1. CaPt4Ga2 (111) [I4/mmm]: DFT (r2SCAN) WF 4.26 eV
2. Nb4V2Si5 [Ibam], (001) surface: DFT (r2SCAN) WF 3.85 eV
3. La2Zn5Al (132) [Cmcm]: r2SCAN+rVV10 WF 3.50 eV
4. TaW2B4 (112) [Immm]: DFT (r2SCAN) WF 4.57 eV
5. Ti2GeSi (11-2) [P21/m]: DFT (r2SCAN) WF 4.11 eV
6. NaYSi4 (110) [I-4m2]: DFT (r2SCAN) WF 3.81 eV
7. bismuth-II (111): r2SCAN+rVV10 WF 4.11 eV [lab value: Bi (R-3m): work function 4.23 eV ((111) face)]
8. Fe5Ni6Ge (100) [Immm]: DFT (r2SCAN) WF 4.58 eV
9. Rh2CdGe (102) [P4/mmm]: DFT (r2SCAN) WF 4.79 eV
10. TcCuAl2 (211) [P4/mmm]: DFT (r2SCAN) WF 4.47 eV
11. CaScBi (001) [I4/mmm]: r2SCAN+rVV10 WF 2.16 eV
12. CaMg3Cu (010) [Cmmm]: DFT (r2SCAN) WF 2.81 eV
13. NiPtAl2 (103) [P4/mmm], ISPIN = 1: DFT (r2SCAN) WF 4.59 eV
14. ZrNi2B2 [I4/mmm], (114) surface, no spin: DFT (r2SCAN) WF 4.01 eV
15. W3GaAl3Ge2 (20-1) [C2]: DFT (r2SCAN) WF 4.57 eV
16. Ca2RuZn3 [R-3m], (10-11) surface: DFT (r2SCAN) WF 2.68 eV
17. Hf4TaN4 (100) [I4/m]: DFT-PBEsol WF 3.16 eV
18. BaScO3 (110) [Pm-3m]: DFT (r2SCAN) WF 5.69 eV
19. Ho5Tl2Ga (211) [I4/mcm]: DFT (r2SCAN) WF 2.99 eV
20. Pd13Si2 (11-2) [P-1]: DFT (r2SCAN) WF 5.05 eV
21. Zr3TiCu2 (100) [Fd-3m]: DFT (r2SCAN) WF 3.69 eV
22. PtIn (11-2) [C2/m]: DFT (r2SCAN) WF 4.34 eV
23. Ta4ZnB (102) [P4/mcc]: DFT (r2SCAN) WF 4.26 eV
24. B33 ZrPd (010): DFT (r2SCAN) WF 3.76 eV
25. Cs6K7 (10-10) [P63/mmc]: r2SCAN+rVV10 WF 2.13 eV
26. W4Mo (231) [I4/m]: DFT (r2SCAN) WF 4.31 eV
27. BaPt3Cu2 [P6/mmm], (20-21) surface: DFT (r2SCAN) WF 3.81 eV
28. Ba2Pd17 (01-12) [R-3m]: DFT (r2SCAN) WF 4.00 eV
29. BaPd2Ga [Pnma], (120) surface: r2SCAN+rVV10 WF 2.87 eV
30. YRe2 [P63/mmc], (0001) surface: r2SCAN+rVV10 WF 2.74 eV
31. K2Cu2Te5 (010) [Cmcm]: DFT (r2SCAN) WF 4.34 eV
32. ruthenium (331) [Fm-3m]: DFT (r2SCAN) WF 4.50 eV [lab value: Ru (hexagonal close packed, P63/mmc): work function 4.71 eV]